Simulation summary

When Cu diffusion along the coincidence interface of Rh(111) with Si-terminated 3C-SiC(111) (matched at 4:3 surface cells, rotated by 30°, SiC strained by 0.7% and 0.7%) is calculated with PBEsol (remark: the same calculation in r2SCAN missed its lab check; an idealized interface), the substitutional Cu energy relative to the most stable Cu site there is 0.00 eV and the relative energy of the substitutional Cu–vacancy pair on Rh sites, referenced to the most stable Cu state there is 1.71 eV.
We ran RPBE on Cu diffusion along the coincidence interface of Ru(0001) with N-terminated wurtzite AlN(000-1) (matched at 4:3 surface cells, rotated by 30°, AlN strained by 0.5% and 0.5%) (remark: the same calculation in r2SCAN missed its lab check; an idealized interface) and found that its substitutional Cu energy relative to the most stable Cu site there is 0.00 eV and its relative energy of the substitutional Cu–vacancy pair on Ru sites, referenced to the most stable Cu state there is 0.64 eV.